DFT results

α-Ta2C [P-3m1] (-0.8% biaxial strain in the (11-20) plane) was studied in r2SCAN, where its computed band gap equals 0.0 eV. In experiments on unstrained Ta2C (P-3m1), the band gap is 0 eV (a metal, no gap).
FeW3 [R-3m, no. 166] was studied in PBEsol, where its computed band gap equals 0.0 eV.